- silicon vacancy close to the Si(111)/SiO2 interface, 1.9 Å into the Si from interface 1, at a site bonded to 4 Si: HSE06 (remark: one site in one model; one charge is only metastable; this method missed its lab check) unrelaxed charge transition level (+2 → +1, initial-state geometry) with respect to the valence band top of Si 0.11 eV, Franck-Condon relaxation energy in charge state +1 after the vertical transition from +2 0.23 eV, mass-weighted displacement ΔQ between charge states +2 and +1 9.4 amu^½ Å